Relaxed structures from a DFT study of Ag at the Σ5 (310)[001] symmetric tilt grain boundary in fcc Ir

They can include metastable forms and reference structures, such as a clean host or a free molecule. Learned potentials proposed many of the starting structures, and made any amorphous part.

A periodic cell (AgIr175), relaxed in r2SCAN with the first 24 atoms held:
176
Lattice="7.69 6.0794 0 -7.69 6.0794 0 0 0 27.5599" pbc="T T T"
Ir -0.961 2.527 0.591
Ir 2.884 2.526 0.591
Ir -0.961 8.606 0.591
Ir 2.884 8.606 0.591
Ir -6.729 6.672 1.089
Ir -2.884 6.672 1.089
Ir 0.961 6.672 1.089
Ir 4.806 6.672 1.089
Ir -4.806 4.866 1.811
Ir -0.961 4.866 1.811
Ir 2.884 4.866 1.811
Ir -0.961 10.945 1.811
Ir -0.961 1.826 25.749
Ir -4.806 7.905 25.749
Ir -0.961 7.905 25.749
Ir 2.884 7.905 25.749
Ir -2.884 3.633 26.471
Ir 0.961 3.632 26.471
Ir -2.884 9.712 26.471
Ir 0.961 9.712 26.471
Ir -4.806 5.566 26.968
Ir -0.961 5.566 26.968
Ir 2.884 5.566 26.968
Ir 6.729 5.566 26.968
Ir -2.882 3.012 2.315
Ir 0.961 3.012 2.315
Ir -2.883 9.093 2.313
Ir 0.962 9.093 2.313
Ir -0.961 1.215 2.917
Ir -4.806 7.297 2.911
Ir -0.961 7.296 2.912
Ir 2.883 7.296 2.911
Ir -6.729 5.44 3.539
Ir -2.884 5.441 3.54
Ir 0.959 5.441 3.539
Ir 4.804 5.44 3.539
Ir -0.963 3.626 4.186
Ir 2.881 3.625 4.185
Ir -0.963 9.706 4.185
Ir 2.882 9.705 4.185
Ir 0.96 1.811 4.755
Ir -2.883 7.892 4.753
Ir 0.959 7.891 4.754
Ir 4.806 7.891 4.755
Ir -4.805 6.058 5.354
Ir -0.962 6.059 5.356
Ir 2.881 6.058 5.354
Ir 6.728 6.055 5.364
Ir -2.886 4.239 5.975
Ir 0.96 4.239 5.975
Ir 4.804 4.24 5.974
Ir 0.96 10.32 5.973
Ir -0.963 2.394 6.6
Ir 2.887 2.398 6.599
Ir -0.963 8.472 6.604
Ir 2.877 8.477 6.6
Ir -6.72 6.682 7.177
Ir -2.884 6.676 7.173
Ir 0.959 6.676 7.173
Ir 4.794 6.682 7.177
Ir -4.812 4.832 7.797
Ir -0.962 4.832 7.797
Ir 2.886 4.832 7.798
Ir -0.962 10.917 7.785
Ir -2.888 3.015 8.41
Ir 0.96 3.014 8.41
Ir -2.877 9.096 8.425
Ir 0.949 9.095 8.425
Ir -0.964 1.187 9.024
Ir -4.804 7.264 9.018
Ir -0.965 7.268 9.043
Ir 2.876 7.264 9.018
Ir -6.738 5.445 9.584
Ir -2.886 5.448 9.586
Ir 0.959 5.448 9.587
Ir 4.811 5.445 9.584
Ir -0.964 3.615 10.225
Ir 2.882 3.628 10.227
Ir -0.963 9.73 10.241
Ir 2.88 9.708 10.227
Ir 0.957 1.771 10.86
Ir -2.887 7.848 10.866
Ir 0.957 7.847 10.867
Ir 4.804 7.851 10.86
Ir -0.966 6.006 11.427
Ir 6.724 6.05 11.468
Ir -4.816 6.058 11.452
Ir 2.884 6.059 11.452
Ir -2.89 4.201 11.949
Ir 0.958 4.2 11.949
Ir 4.76 4.233 11.97
Ir 0.998 10.311 11.97
Ir -0.964 2.413 12.698
Ir 2.894 2.398 12.688
Ir 2.867 8.477 12.688
Ag -0.964 8.484 12.949
Ir -2.919 6.507 13.184
Ir 0.991 6.505 13.184
Ir -6.724 6.566 13.195
Ir 4.796 6.567 13.195
Ir -2.881 3.575 14.366
Ir 0.958 3.576 14.366
Ir -2.961 9.709 14.381
Ir 1.035 9.71 14.381
Ir -4.803 5.516 14.899
Ir -0.964 5.514 14.864
Ir 2.876 5.516 14.9
Ir 6.726 5.518 14.874
Ir 0.956 1.242 15.59
Ir -2.893 7.329 15.562
Ir 0.963 7.329 15.562
Ir 4.804 7.322 15.591
Ir -0.964 3.09 16.097
Ir 2.861 3.088 16.115
Ir -0.964 9.187 16.061
Ir 2.902 9.167 16.115
Ir -2.879 4.892 16.697
Ir 0.951 4.892 16.697
Ir 4.802 4.891 16.71
Ir 0.96 10.97 16.711
Ir -4.806 6.739 17.323
Ir -0.964 6.743 17.301
Ir 2.879 6.738 17.323
Ir 6.726 6.736 17.327
Ir -2.882 2.469 17.971
Ir 0.958 2.469 17.972
Ir -2.878 8.549 17.954
Ir 0.955 8.549 17.954
Ir -4.806 4.28 18.54
Ir -0.963 4.278 18.538
Ir 2.879 4.28 18.54
Ir -0.963 10.359 18.538
Ir -6.729 6.11 19.146
Ir -2.883 6.11 19.135
Ir 0.955 6.11 19.135
Ir 4.801 6.11 19.146
Ir -0.962 1.842 19.762
Ir -4.803 7.923 19.758
Ir -0.962 7.922 19.752
Ir 2.879 7.923 19.758
Ir -2.885 3.681 20.388
Ir 0.96 3.682 20.387
Ir -2.886 9.761 20.384
Ir 0.961 9.761 20.384
Ir -4.804 5.476 20.957
Ir -0.962 5.476 20.955
Ir 2.88 5.476 20.957
Ir 6.728 5.476 20.956
Ir 0.962 1.236 21.585
Ir -2.883 7.315 21.581
Ir 0.959 7.315 21.581
Ir 4.802 7.316 21.585
Ir -0.961 3.048 22.203
Ir 2.885 3.048 22.202
Ir -0.961 9.127 22.199
Ir 2.883 9.128 22.202
Ir -2.883 4.877 22.806
Ir 0.961 4.877 22.806
Ir 4.805 4.877 22.805
Ir 0.962 10.956 22.805
Ir -4.807 6.688 23.373
Ir -0.963 6.687 23.372
Ir 2.881 6.688 23.373
Ir 6.727 6.687 23.371
Ir -2.884 2.418 24.022
Ir 0.961 2.418 24.022
Ir -2.883 8.497 24.021
Ir 0.96 8.497 24.021
Ir -4.805 4.268 24.646
Ir -0.96 4.268 24.647
Ir 2.884 4.268 24.646
Ir -0.96 10.347 24.645
Ir -6.728 6.061 25.244
Ir -2.883 6.061 25.246
Ir 0.962 6.061 25.245
Ir 4.808 6.061 25.244

A periodic cell (AgIr175), relaxed in r2SCAN with the first 24 atoms held:
176
Lattice="7.69 6.0794 0 -7.69 6.0794 0 0 0 27.5599" pbc="T T T"
Ir -0.961 2.527 0.591
Ir 2.884 2.526 0.591
Ir -0.961 8.606 0.591
Ir 2.884 8.606 0.591
Ir -6.729 6.672 1.089
Ir -2.884 6.672 1.089
Ir 0.961 6.672 1.089
Ir 4.806 6.672 1.089
Ir -4.806 4.866 1.811
Ir -0.961 4.866 1.811
Ir 2.884 4.866 1.811
Ir -0.961 10.945 1.811
Ir -0.961 1.826 25.749
Ir -4.806 7.905 25.749
Ir -0.961 7.905 25.749
Ir 2.884 7.905 25.749
Ir -2.884 3.633 26.471
Ir 0.961 3.632 26.471
Ir -2.884 9.712 26.471
Ir 0.961 9.712 26.471
Ir -4.806 5.566 26.968
Ir -0.961 5.566 26.968
Ir 2.884 5.566 26.968
Ir 6.729 5.566 26.968
Ir -2.883 3.018 2.312
Ir 0.962 3.018 2.313
Ir -2.883 9.097 2.314
Ir 0.962 9.097 2.313
Ir -0.962 1.223 2.912
Ir -4.806 7.302 2.911
Ir -0.961 7.302 2.911
Ir 2.884 7.303 2.912
Ir -6.731 5.45 3.537
Ir -2.885 5.449 3.538
Ir 0.96 5.45 3.537
Ir 4.805 5.451 3.536
Ir -0.963 3.637 4.185
Ir 2.881 3.638 4.183
Ir -0.962 9.717 4.183
Ir 2.882 9.716 4.185
Ir 0.961 1.824 4.752
Ir -2.885 7.904 4.752
Ir 0.96 7.904 4.753
Ir 4.805 7.905 4.753
Ir -4.809 6.073 5.354
Ir -0.961 6.073 5.354
Ir 2.886 6.072 5.353
Ir 6.724 6.073 5.353
Ir -2.886 4.258 5.974
Ir 0.959 4.258 5.973
Ir 4.804 4.254 5.978
Ir 0.959 10.336 5.973
Ir -0.964 2.417 6.601
Ir 2.882 2.418 6.596
Ir -0.964 8.498 6.596
Ir 2.883 8.496 6.6
Ir -6.733 6.701 7.167
Ir -2.886 6.697 7.169
Ir 0.961 6.701 7.168
Ir 4.804 6.698 7.173
Ir -4.808 4.858 7.795
Ir -0.963 4.858 7.795
Ir 2.877 4.859 7.801
Ir -0.958 10.939 7.801
Ir -2.887 3.042 8.416
Ir 0.96 3.04 8.413
Ir -2.886 9.127 8.408
Ir 0.956 9.12 8.412
Ir -0.965 1.211 9.016
Ir -4.806 7.292 9.016
Ir -0.967 7.292 9.016
Ir 2.881 7.291 9.016
Ir -6.73 5.482 9.585
Ir -2.886 5.48 9.608
Ir 0.959 5.482 9.585
Ir 4.804 5.488 9.595
Ir -0.962 3.669 10.233
Ir 2.879 3.664 10.236
Ir -0.961 9.744 10.235
Ir 2.879 9.749 10.233
Ir -2.887 7.916 10.81
Ir 0.958 1.818 10.861
Ir 0.957 7.898 10.86
Ir 4.802 7.883 10.858
Ir -4.838 6.083 11.412
Ir -0.938 6.082 11.412
Ir 2.876 6.103 11.463
Ir 6.727 6.102 11.463
Ir -2.888 4.199 11.94
Ir 4.801 4.241 11.964
Ir 0.958 4.253 11.969
Ir 0.954 10.333 11.969
Ir -0.958 2.428 12.688
Ir 2.853 2.505 12.676
Ir 2.874 8.507 12.688
Ir -0.939 8.587 12.678
Ir -6.716 6.594 13.184
Ag -2.887 6.558 13.237
Ir 0.942 6.594 13.184
Ir 4.803 6.583 13.189
Ir -2.884 3.548 14.36
Ir 0.955 3.54 14.375
Ir -2.884 9.612 14.37
Ir 0.966 9.619 14.375
Ir -4.854 5.456 14.927
Ir -0.919 5.456 14.927
Ir 2.884 5.476 14.866
Ir 6.723 5.477 14.866
Ir 0.952 1.203 15.594
Ir 0.961 7.282 15.594
Ir 4.802 7.283 15.592
Ir -2.888 7.313 15.672
Ir -0.973 3.048 16.098
Ir 2.879 3.058 16.098
Ir -0.962 9.138 16.099
Ir 2.89 9.127 16.098
Ir 0.959 4.846 16.704
Ir 4.803 4.848 16.695
Ir -2.887 4.859 16.688
Ir 0.957 10.925 16.704
Ir -4.816 6.7 17.332
Ir -0.957 6.7 17.332
Ir 2.883 6.7 17.325
Ir 6.725 6.7 17.325
Ir -2.884 2.431 17.972
Ir 0.959 2.432 17.973
Ir -2.884 8.525 17.99
Ir 0.962 8.511 17.973
Ir -4.807 4.247 18.542
Ir -0.965 4.247 18.543
Ir 2.877 4.247 18.538
Ir -0.959 10.327 18.538
Ir -6.738 6.078 19.148
Ir -2.887 6.08 19.147
Ir 0.964 6.078 19.147
Ir 4.803 6.075 19.142
Ir -0.963 1.814 19.761
Ir -4.811 7.897 19.769
Ir -0.959 7.896 19.769
Ir 2.884 7.893 19.761
Ir -2.886 3.656 20.388
Ir 0.958 3.656 20.39
Ir -2.886 9.733 20.392
Ir 0.961 9.736 20.39
Ir 2.886 5.45 20.961
Ir 6.725 5.45 20.961
Ir -4.808 5.452 20.959
Ir -0.962 5.452 20.959
Ir 0.959 1.214 21.587
Ir -2.885 7.293 21.587
Ir 0.96 7.294 21.587
Ir 4.804 7.293 21.584
Ir -0.962 3.03 22.204
Ir 2.883 3.032 22.208
Ir -0.96 9.111 22.208
Ir 2.884 9.11 22.204
Ir -2.884 4.861 22.807
Ir 0.961 4.862 22.808
Ir 4.806 4.864 22.812
Ir 0.961 10.941 22.808
Ir -4.808 6.674 23.375
Ir -0.963 6.674 23.375
Ir 2.882 6.675 23.376
Ir 6.727 6.675 23.376
Ir -2.884 2.407 24.021
Ir 0.962 2.408 24.022
Ir -2.884 8.487 24.022
Ir 0.96 8.487 24.022
Ir -4.805 4.26 24.647
Ir -0.961 4.26 24.647
Ir 2.885 4.261 24.648
Ir -0.961 10.34 24.648
Ir -6.728 6.055 25.247
Ir -2.883 6.055 25.246
Ir 0.962 6.055 25.246
Ir 4.807 6.058 25.25

A periodic cell (AgIr175), relaxed in r2SCAN with the first 24 atoms held:
176
Lattice="7.69 6.0794 0 -7.69 6.0794 0 0 0 27.5599" pbc="T T T"
Ir -0.961 2.527 0.591
Ir 2.884 2.526 0.591
Ir -0.961 8.606 0.591
Ir 2.884 8.606 0.591
Ir -6.729 6.672 1.089
Ir -2.884 6.672 1.089
Ir 0.961 6.672 1.089
Ir 4.806 6.672 1.089
Ir -4.806 4.866 1.811
Ir -0.961 4.866 1.811
Ir 2.884 4.866 1.811
Ir -0.961 10.945 1.811
Ir -0.961 1.826 25.749
Ir -4.806 7.905 25.749
Ir -0.961 7.905 25.749
Ir 2.884 7.905 25.749
Ir -2.884 3.633 26.471
Ir 0.961 3.632 26.471
Ir -2.884 9.712 26.471
Ir 0.961 9.712 26.471
Ir -4.806 5.566 26.968
Ir -0.961 5.566 26.968
Ir 2.884 5.566 26.968
Ir 6.729 5.566 26.968
Ir -2.883 3.019 2.315
Ir 0.962 3.017 2.314
Ir -2.883 9.097 2.315
Ir 0.963 9.097 2.314
Ir -0.964 1.222 2.912
Ir -4.807 7.304 2.914
Ir -0.961 7.303 2.914
Ir 2.886 7.301 2.912
Ir 4.805 5.446 3.543
Ir -6.73 5.45 3.539
Ir -2.885 5.451 3.539
Ir 0.959 5.45 3.539
Ir -0.964 3.638 4.186
Ir 2.881 3.639 4.185
Ir -0.963 9.719 4.185
Ir 2.883 9.717 4.186
Ir 0.958 1.827 4.752
Ir -2.885 7.904 4.755
Ir 0.962 7.906 4.753
Ir 4.805 7.904 4.753
Ir -4.806 6.074 5.357
Ir -0.963 6.073 5.357
Ir 2.878 6.077 5.36
Ir 6.733 6.076 5.36
Ir -2.885 4.259 5.979
Ir 0.96 4.257 5.975
Ir 4.804 4.262 5.976
Ir 0.959 10.336 5.975
Ir -0.963 2.418 6.601
Ir 2.882 2.418 6.603
Ir -0.962 8.497 6.603
Ir 2.882 8.498 6.601
Ir -6.731 6.703 7.171
Ir -2.886 6.707 7.187
Ir 0.961 6.702 7.171
Ir 4.804 6.71 7.18
Ir -4.806 4.859 7.799
Ir -0.964 4.86 7.8
Ir 2.88 4.862 7.8
Ir -0.961 10.942 7.8
Ir -2.887 3.044 8.421
Ir 0.956 3.048 8.423
Ir -2.886 9.147 8.38
Ir 0.96 9.127 8.423
Ir -0.963 1.217 9.024
Ir -4.844 7.279 8.997
Ir -0.929 7.28 8.997
Ir 2.879 7.296 9.025
Ir -6.729 5.483 9.594
Ir -2.886 5.456 9.586
Ir 0.958 5.482 9.594
Ir 4.804 5.472 9.595
Ir -0.962 3.671 10.242
Ir 2.861 3.695 10.234
Ir 2.88 9.75 10.242
Ir -0.943 9.773 10.233
Ag -2.888 7.908 10.84
Ir 0.98 1.813 10.871
Ir 0.936 7.893 10.871
Ir 4.803 7.895 10.866
Ir -4.825 6.072 11.505
Ir -0.951 6.072 11.505
Ir 2.879 6.107 11.461
Ir 6.725 6.106 11.461
Ir -2.888 4.257 11.967
Ir 0.956 4.255 11.976
Ir 4.802 4.28 11.99
Ir 0.958 10.334 11.975
Ir -0.968 2.446 12.691
Ir 2.856 2.469 12.744
Ir -0.94 8.549 12.745
Ir 2.884 8.526 12.692
Ir -6.747 6.591 13.199
Ir -2.888 6.577 13.207
Ir 0.974 6.591 13.198
Ir 4.804 6.592 13.192
Ir -2.884 3.544 14.372
Ir 0.96 3.546 14.376
Ir -2.885 9.619 14.377
Ir 0.959 9.625 14.377
Ir -4.823 5.467 14.877
Ir -0.95 5.468 14.877
Ir 2.884 5.478 14.869
Ir 6.723 5.478 14.869
Ir 0.954 1.205 15.598
Ir -2.887 7.277 15.6
Ir 0.96 7.285 15.599
Ir 4.802 7.285 15.593
Ir -0.964 3.052 16.099
Ir 2.882 3.051 16.1
Ir -0.965 9.13 16.101
Ir 2.881 9.131 16.098
Ir -2.887 4.847 16.695
Ir 0.96 4.847 16.7
Ir 4.803 4.848 16.695
Ir 0.956 10.926 16.7
Ir -4.809 6.7 17.324
Ir -0.963 6.7 17.324
Ir 2.882 6.701 17.325
Ir 6.725 6.701 17.325
Ir -2.884 2.433 17.971
Ir 0.96 2.434 17.972
Ir -2.885 8.513 17.97
Ir 0.961 8.513 17.973
Ir -4.808 4.247 18.538
Ir -0.964 4.247 18.539
Ir 2.881 4.246 18.539
Ir -0.963 10.325 18.539
Ir -6.732 6.078 19.142
Ir -2.886 6.077 19.142
Ir 0.959 6.077 19.142
Ir 4.803 6.076 19.142
Ir -0.962 1.813 19.761
Ir -4.807 7.893 19.76
Ir -0.962 7.893 19.761
Ir 2.883 7.893 19.761
Ir -2.886 3.657 20.386
Ir 0.959 3.657 20.387
Ir -2.885 9.735 20.387
Ir 0.96 9.736 20.387
Ir -4.807 5.452 20.957
Ir -0.962 5.452 20.958
Ir 2.883 5.451 20.958
Ir 6.728 5.451 20.958
Ir 0.959 1.215 21.585
Ir -2.885 7.294 21.585
Ir 0.96 7.294 21.585
Ir 4.804 7.295 21.584
Ir -0.961 3.031 22.203
Ir 2.884 3.03 22.203
Ir -0.961 9.11 22.203
Ir 2.884 9.11 22.203
Ir -2.884 4.862 22.806
Ir 0.961 4.862 22.807
Ir 4.806 4.862 22.806
Ir 0.961 10.941 22.807
Ir -4.808 6.675 23.374
Ir -0.963 6.674 23.374
Ir 2.882 6.675 23.374
Ir 6.727 6.675 23.374
Ir -2.884 2.407 24.021
Ir 0.961 2.408 24.021
Ir -2.884 8.487 24.021
Ir 0.96 8.487 24.021
Ir -4.805 4.26 24.647
Ir -0.961 4.261 24.647
Ir 2.885 4.261 24.646
Ir -0.961 10.34 24.646
Ir -6.728 6.056 25.245
Ir -2.883 6.056 25.245
Ir 0.962 6.056 25.245
Ir 4.807 6.055 25.246

A periodic cell (AgIr175), relaxed in r2SCAN with the first 24 atoms held:
176
Lattice="7.69 6.0794 0 -7.69 6.0794 0 0 0 27.5599" pbc="T T T"
Ir -0.961 2.527 0.591
Ir 2.884 2.526 0.591
Ir -0.961 8.606 0.591
Ir 2.884 8.606 0.591
Ir -6.729 6.672 1.089
Ir -2.884 6.672 1.089
Ir 0.961 6.672 1.089
Ir 4.806 6.672 1.089
Ir -4.806 4.866 1.811
Ir -0.961 4.866 1.811
Ir 2.884 4.866 1.811
Ir -0.961 10.945 1.811
Ir -0.961 1.826 25.749
Ir -4.806 7.905 25.749
Ir -0.961 7.905 25.749
Ir 2.884 7.905 25.749
Ir -2.884 3.633 26.471
Ir 0.961 3.632 26.471
Ir -2.884 9.712 26.471
Ir 0.961 9.712 26.471
Ir -4.806 5.566 26.968
Ir -0.961 5.566 26.968
Ir 2.884 5.566 26.968
Ir 6.729 5.566 26.968
Ir -2.883 3.019 2.312
Ir 0.962 3.02 2.313
Ir -2.883 9.098 2.313
Ir 0.962 9.099 2.313
Ir -0.958 1.224 2.91
Ir -4.806 7.305 2.913
Ir -0.962 7.304 2.913
Ir 2.881 7.304 2.911
Ir -6.73 5.452 3.539
Ir -2.886 5.452 3.539
Ir 0.96 5.452 3.539
Ir 4.805 5.453 3.54
Ir -0.966 3.639 4.184
Ir 2.88 3.641 4.187
Ir -0.962 9.72 4.187
Ir 2.884 9.719 4.185
Ir 0.961 1.829 4.753
Ir -2.884 7.909 4.755
Ir 0.96 7.908 4.753
Ir 4.806 7.906 4.756
Ir -4.806 6.079 5.356
Ir -0.963 6.079 5.356
Ir 2.885 6.078 5.358
Ir 6.726 6.079 5.357
Ir -2.885 4.262 5.973
Ir 0.956 4.265 5.974
Ir 4.804 4.258 5.976
Ir 0.963 10.344 5.974
Ir -0.957 2.426 6.606
Ir 2.882 2.422 6.602
Ir -0.962 8.501 6.603
Ir 2.876 8.506 6.606
Ir -6.731 6.703 7.172
Ir -2.886 6.709 7.174
Ir 0.96 6.703 7.171
Ir 4.805 6.706 7.17
Ir -4.805 4.869 7.797
Ir -0.966 4.868 7.797
Ir 2.883 4.864 7.802
Ir -0.964 10.942 7.802
Ir 0.949 3.049 8.41
Ir -2.887 3.062 8.422
Ir -2.887 9.138 8.44
Ir 0.969 9.128 8.409
Ir -0.967 1.221 9.016
Ir -4.804 7.301 9.023
Ir -0.969 7.301 9.023
Ir 2.884 7.301 9.017
Ir -6.734 5.493 9.593
Ir -2.886 5.494 9.598
Ir 0.962 5.494 9.593
Ir 4.804 5.496 9.562
Ir -0.962 3.676 10.237
Ir 2.839 3.659 10.213
Ir -0.922 9.739 10.213
Ir 2.88 9.755 10.237
Ir 0.966 1.827 10.865
Ir -2.887 7.876 10.85
Ir 0.949 7.906 10.866
Ir 4.802 7.894 10.867
Ir 2.851 6.155 11.444
Ir 6.753 6.155 11.444
Ir -4.811 6.101 11.468
Ir -0.965 6.101 11.469
Ir -2.889 4.26 11.973
Ir 0.977 4.262 11.966
Ag 4.802 4.289 11.997
Ir 0.936 10.341 11.967
Ir 2.844 2.398 12.721
Ir -0.955 2.469 12.69
Ir -0.927 8.476 12.724
Ir 2.871 8.549 12.69
Ir -6.73 6.59 13.194
Ir -2.887 6.604 13.194
Ir 0.957 6.589 13.194
Ir 4.804 6.647 13.192
Ir -2.885 3.533 14.373
Ir 0.955 3.547 14.374
Ir -2.885 9.571 14.4
Ir 0.965 9.627 14.375
Ir -4.803 5.469 14.873
Ir -0.97 5.468 14.873
Ir 2.893 5.462 14.852
Ir 6.714 5.463 14.851
Ir 0.952 1.199 15.594
Ir -2.888 7.264 15.613
Ir 0.963 7.278 15.594
Ir 4.803 7.277 15.604
Ir -0.965 3.044 16.1
Ir 2.871 3.046 16.102
Ir -0.954 9.126 16.102
Ir 2.881 9.124 16.1
Ir -2.887 4.837 16.699
Ir 0.959 4.843 16.695
Ir 4.803 4.837 16.695
Ir 0.957 10.923 16.696
Ir -4.813 6.693 17.326
Ir -0.96 6.693 17.326
Ir 2.883 6.692 17.322
Ir 6.724 6.692 17.323
Ir -2.885 2.426 17.975
Ir 0.959 2.427 17.971
Ir -2.884 8.509 17.972
Ir 0.962 8.506 17.971
Ir -4.809 4.24 18.539
Ir -0.963 4.24 18.539
Ir 2.879 4.241 18.538
Ir -0.961 10.32 18.538
Ir -6.733 6.072 19.144
Ir -2.887 6.073 19.141
Ir 0.959 6.072 19.144
Ir 4.803 6.07 19.141
Ir -0.963 1.808 19.761
Ir -4.808 7.888 19.76
Ir -0.961 7.888 19.76
Ir 2.884 7.887 19.76
Ir -2.885 3.652 20.386
Ir 0.96 3.652 20.388
Ir -2.885 9.731 20.386
Ir 0.96 9.732 20.388
Ir -4.806 5.448 20.958
Ir -0.963 5.448 20.958
Ir 2.884 5.447 20.959
Ir 6.727 5.447 20.959
Ir 0.96 1.211 21.584
Ir -2.886 7.291 21.585
Ir 0.959 7.29 21.584
Ir 4.804 7.29 21.585
Ir -0.961 3.027 22.202
Ir 2.884 3.027 22.203
Ir -0.961 9.107 22.204
Ir 2.884 9.106 22.202
Ir -2.884 4.858 22.806
Ir 0.961 4.859 22.806
Ir 4.806 4.859 22.806
Ir 0.961 10.938 22.806
Ir -4.808 6.672 23.374
Ir -0.963 6.671 23.374
Ir 2.881 6.672 23.374
Ir 6.727 6.673 23.375
Ir -2.884 2.406 24.021
Ir 0.961 2.405 24.021
Ir -2.884 8.485 24.021
Ir 0.961 8.485 24.021
Ir -4.806 4.259 24.647
Ir -0.96 4.259 24.646
Ir 2.885 4.259 24.647
Ir -0.961 10.339 24.647
Ir -6.728 6.054 25.245
Ir -2.883 6.054 25.245
Ir 0.962 6.054 25.245
Ir 4.807 6.055 25.246

A periodic cell (AgIr175), relaxed in r2SCAN with the first 24 atoms held:
176
Lattice="7.69 6.0794 0 -7.69 6.0794 0 0 0 27.5599" pbc="T T T"
Ir -0.961 2.527 0.591
Ir 2.884 2.526 0.591
Ir -0.961 8.606 0.591
Ir 2.884 8.606 0.591
Ir -6.729 6.672 1.089
Ir -2.884 6.672 1.089
Ir 0.961 6.672 1.089
Ir 4.806 6.672 1.089
Ir -4.806 4.866 1.811
Ir -0.961 4.866 1.811
Ir 2.884 4.866 1.811
Ir -0.961 10.945 1.811
Ir -0.961 1.826 25.749
Ir -4.806 7.905 25.749
Ir -0.961 7.905 25.749
Ir 2.884 7.905 25.749
Ir -2.884 3.633 26.471
Ir 0.961 3.632 26.471
Ir -2.884 9.712 26.471
Ir 0.961 9.712 26.471
Ir -4.806 5.566 26.968
Ir -0.961 5.566 26.968
Ir 2.884 5.566 26.968
Ir 6.729 5.566 26.968
Ir -2.882 3.017 2.314
Ir 0.961 3.016 2.314
Ir -2.884 9.096 2.313
Ir 0.963 9.095 2.313
Ir -0.962 1.221 2.913
Ir -4.807 7.3 2.912
Ir -0.961 7.3 2.911
Ir 2.884 7.3 2.912
Ir -6.732 5.447 3.538
Ir -2.887 5.447 3.539
Ir 0.96 5.446 3.539
Ir 4.806 5.447 3.538
Ir -0.964 3.634 4.186
Ir 2.88 3.634 4.184
Ir -0.963 9.708 4.188
Ir 2.882 9.713 4.184
Ir -2.887 7.9 4.749
Ir 0.962 7.901 4.75
Ir 0.961 1.821 4.755
Ir 4.805 7.901 4.754
Ir -4.808 6.069 5.355
Ir -0.962 6.067 5.354
Ir 2.884 6.069 5.355
Ir 6.728 6.069 5.354
Ir -2.884 4.251 5.976
Ir 0.958 4.251 5.976
Ir 4.8 4.255 5.978
Ir 0.964 10.335 5.978
Ir -0.963 2.409 6.602
Ir 2.883 2.411 6.603
Ir -0.963 8.493 6.583
Ir 2.881 8.49 6.602
Ir -6.73 6.691 7.171
Ir -2.884 6.694 7.175
Ir 0.957 6.695 7.175
Ir 4.802 6.692 7.171
Ir -4.806 4.852 7.797
Ir -0.963 4.853 7.815
Ir 2.881 4.851 7.797
Ir -0.963 10.934 7.802
Ir -2.884 3.035 8.418
Ir 0.956 3.035 8.418
Ir -2.879 9.11 8.416
Ir 0.951 9.111 8.416
Ir -0.964 1.198 9.021
Ir -4.81 7.284 9.02
Ir -0.964 7.301 8.987
Ir 2.881 7.285 9.019
Ir -6.735 5.466 9.584
Ir -2.903 5.46 9.578
Ir 0.977 5.46 9.577
Ir 4.808 5.466 9.585
Ir -0.964 3.602 10.23
Ir 2.889 3.656 10.228
Ir 2.872 9.736 10.228
Ir -0.964 9.716 10.254
Ir 0.962 1.802 10.864
Ir -2.899 7.905 10.862
Ir 0.969 7.903 10.864
Ir 4.798 7.882 10.863
Ag -0.965 6.038 11.509
Ir -4.801 6.094 11.455
Ir 2.87 6.094 11.455
Ir 6.724 6.091 11.461
Ir -2.952 4.224 11.977
Ir 1.02 4.225 11.976
Ir 4.803 4.248 11.968
Ir 0.955 10.327 11.969
Ir -0.965 2.448 12.681
Ir 2.882 2.435 12.693
Ir 2.879 8.513 12.693
Ir -0.966 8.619 12.752
Ir -6.731 6.584 13.187
Ir -2.934 6.583 13.206
Ir 1.004 6.582 13.207
Ir 4.801 6.583 13.187
Ir -2.885 3.561 14.378
Ir 0.961 3.561 14.377
Ir -2.894 9.641 14.378
Ir 0.97 9.639 14.378
Ir -4.818 5.483 14.882
Ir -0.963 5.494 14.878
Ir 2.89 5.484 14.882
Ir 6.727 5.5 14.875
Ir 0.959 1.217 15.59
Ir -2.882 7.295 15.597
Ir 0.953 7.296 15.598
Ir 4.803 7.297 15.59
Ir -0.964 3.07 16.098
Ir 2.88 3.066 16.1
Ir -0.964 9.145 16.092
Ir 2.882 9.145 16.1
Ir -2.886 4.861 16.701
Ir 0.958 4.861 16.702
Ir 4.805 4.862 16.7
Ir 0.956 10.941 16.7
Ir -4.809 6.715 17.324
Ir -0.964 6.713 17.325
Ir 2.882 6.715 17.324
Ir 6.727 6.713 17.323
Ir -2.882 2.445 17.97
Ir 0.959 2.445 17.97
Ir -2.885 8.527 17.971
Ir 0.961 8.527 17.971
Ir -4.808 4.258 18.54
Ir -0.963 4.258 18.54
Ir 2.882 4.258 18.54
Ir -0.963 10.336 18.538
Ir -6.731 6.088 19.142
Ir -2.887 6.089 19.143
Ir 0.96 6.089 19.143
Ir 4.804 6.088 19.142
Ir -0.962 1.824 19.76
Ir -4.807 7.903 19.761
Ir -0.962 7.904 19.762
Ir 2.884 7.903 19.761
Ir -2.885 3.665 20.387
Ir 0.96 3.665 20.387
Ir -2.886 9.744 20.387
Ir 0.96 9.744 20.387
Ir -4.808 5.46 20.958
Ir -0.962 5.46 20.958
Ir 2.884 5.46 20.958
Ir 6.728 5.46 20.958
Ir 0.96 1.222 21.584
Ir -2.885 7.301 21.585
Ir 0.96 7.301 21.585
Ir 4.805 7.302 21.584
Ir -0.961 3.037 22.203
Ir 2.884 3.037 22.203
Ir -0.961 9.116 22.204
Ir 2.884 9.116 22.203
Ir -2.884 4.867 22.806
Ir 0.961 4.867 22.806
Ir 4.806 4.867 22.806
Ir 0.961 10.946 22.807
Ir -4.808 6.679 23.374
Ir -0.963 6.679 23.374
Ir 2.882 6.679 23.374
Ir 6.727 6.679 23.373
Ir -2.884 2.411 24.021
Ir 0.961 2.411 24.021
Ir -2.884 8.491 24.022
Ir 0.961 8.491 24.022
Ir -4.805 4.263 24.647
Ir -0.96 4.263 24.647
Ir 2.885 4.263 24.647
Ir -0.96 10.342 24.646
Ir -6.728 6.057 25.246
Ir -2.883 6.057 25.246
Ir 0.962 6.058 25.245
Ir 4.807 6.057 25.245
